{"formula": "GaNb₃O₉", "sg": "No. 7", "case": "treated as non-magnetic", "xc": "r2SCAN meta-GGA", "cell volume per atom [Å3/atom]": 11.7}
{"formula": "La₂In₃Bi₃", "sg": "No. 47", "xc": "r²SCAN+rVV10", "modulus of elasticity in shear [GPa]": 24, "E [GPa]": 64}
{"formula": "V3S", "sg": "P42/nbc", "xc": "r2SCAN meta-GGA", "transport spin polarization (negative if minority spins dominate) [%]": 0.00, "min. plasma freq. over all directions [eV]": 1.80, "max. eigenvalue of the ω_p tensor [eV]": 1.99, "resistivity–MFP product [10⁻¹⁶ Ω m²]": 25.9, "ρλ figure of merit along the optimum axis [10⁻¹⁶ Ω m²]": 25.1, "product of bulk resistivity and mean free path along the least favourable axis [10⁻¹⁶ Ω m²]": 26.3}
{"formula": "HfSiO4", "sg": "I41/amd", "xc": "an optimally tuned hybrid with spin-orbit coupling", "calculated electronic band gap [eV]": 8.54, "measured": "HfSiO4 (amorphous): band gap 6.0 eV"}
{"formula": "Ni4Al3Ge", "sg": "R-3m", "xc": "r2SCAN meta-GGA", "net spin moment [μ_B/atom]": 0.00}
{"formula": "Lu₂C", "sg": "No. 166", "xc": "r²SCAN, from the Fermi surface", "average plasma frequency ω_p [eV]": 2.54}
{"formula": "Cd₃BeTe₄", "sg": "No. 121", "xc": "r2SCAN meta-GGA", "density [g/cc]": 5.63, "decomposition energy (negative if stable) [meV per atom]": 19, "crystal binding energy relative to isolated atoms [eV per atom]": 2.54}
{"formula": "Cu5Zn8", "sg": "I-43m", "xc": "r2SCAN meta-GGA", "calculated electronic band gap [eV]": 0.00, "measured": "band gap 0 eV (metallic, no gap)"}
{"formula": "CuMg2GaSe4", "sg": "I-4", "xc": "a fit to the RPA's screening (on r²SCAN's bands)", "reciprocal screening length [Å⁻¹]": 1.17}
{"formula": "Cu₂Ge₃O₈", "sg": "No. 12", "xc": "r²SCAN+U", "maximum local magnetic moment [Bohr magnetons]": 0.73, "μ_0M [T]": 0.00, "energy by which FM order is favored over the best competing order [meV per magnetic atom]": -3}
{"formula": "SrIn3", "sg": "P63/mmc", "xc": "r2SCAN meta-GGA", "net spin moment [μ_B/atom]": 0.00}
{"formula": "Y₅SeS₅", "sg": "No. 12", "xc": "r2SCAN meta-GGA", "r2SCAN resistivity of a square wire of width 8 nm at 300 K, including any spin-orbit correction [uOhm cm]": 34.6, "Drude relaxation time at 300 K (r2SCAN, with any spin-orbit correction) [fs]": 9.3, "ρ_ph(77 K) from Ziman's formula (r2SCAN, with any SOC correction) [uOhm cm]": 4.21, "plasma frequency ω_p (r²SCAN, with any spin-orbit correction) [eV]": 4.31, "r2SCAN phonon-limited temperature coefficient of resistivity α at 300 K with any correction for spin-orbit coupling [% per K]": 0.366, "ratio of worst-direction to best-direction resistivity in r2SCAN, after any SOC correction": 1.85}
{"formula": "Cd₄BeTe₅", "sg": "No. 82", "case": "temperature: 300", "xc": "Boltzmann equation in PET-MAD, on a structure that the potential relaxed and DFT didn't", "average κ_L at 300 K (MLIP, BTE) [W/m-K]": 4.26, "lattice contribution to the thermal conductivity at 300 K, maximum over all directions (Boltzmann transport, machine-learnt potential) [W/m-K]": 4.33, "MLIP-BTE phonon thermal conductivity at 300 K, minimised over all directions [W/m-K]": 4.12, "κ_L anisotropy (max/min) at 300 K from the phonon BTE with an ML potential": 1.05, "average lattice thermal conductivity without isotope scattering at 300 K from the Boltzmann transport equation with a machine-learned interatomic potential [W/m-K]": 4.32, "mean relative phonon linewidth at 300 K (BTE, machine-learning potential) [%]": 1.33}
{"formula": "MnFe2B4", "sg": "Immm", "xc": "r²SCAN+rVV10", "cell volume per atom [Å3/atom]": 7.9}
{"formula": "La₅CoGa₂", "sg": "No. 55", "xc": "isotropic Eliashberg theory in r²SCAN", "isotropic Eliashberg T_c [K]": 4.3}
{"formula": "BiGa2Se4", "sg": "P4/nnc", "xc": "HSE06+D3", "calculated electronic band gap [eV]": 2.65}